Simulation summary

HSE06 ΔSCF on r2SCAN+rVV10 geometries run on clean m-HfO2(001), surface Hf atom (bonded to 5 O, and to F of the adsorbate; 0.9 Å below the adsorbate-free surface's top heavy atom) beside intact adsorbed NF3, coverage = 0.95/nm2 (remark: its lab check passed, but had no case like this; the surface is metastable, as it has a lower form; at best metastable, as a reacted form is lower; less sure for a transition metal in a compound) finished: E_B(Hf 4f7/2) − E_B(substrate Hf 4f7/2) = 0.14 eV